Calculated properties

Q: What does PBE give for cubic Fe (elemental iron) (Fm-3m, No. 225) (remark: doubtful)?
A: The density of states within about 0.2 eV of the Fermi level is 1.736 states/eV per atom, the mean Fermi velocity is 3.556 10⁵ m/s, the shear modulus (Hill average) is 173.6 GPa, the Young's modulus (Hill average) is 432.8 GPa, the elastic constant C11 is 426.7 GPa and the elastic constant C12 is 213.5 GPa.
As measured, Fe (Im-3m) has a shear modulus of 81.6 GPa (293 K) and a Young's modulus of 211 GPa (electrolytic iron).

Q: What does PBEsol give for hexagonal WN (tungsten mononitride) (P63mc, No. 186)?
A: The density of states within about 0.2 eV of the Fermi level is 0.681 states/eV per atom, the mean Fermi velocity is 3.975 10⁵ m/s, the shear modulus (Hill average) is 75.03 GPa, the Young's modulus (Hill average) is 208.8 GPa, the elastic constant C11 is 378.2 GPa and the elastic constant C12 is 255.8 GPa.
In experiments on WN (phase not stated), the Young's modulus is 390 GPa (single crystal).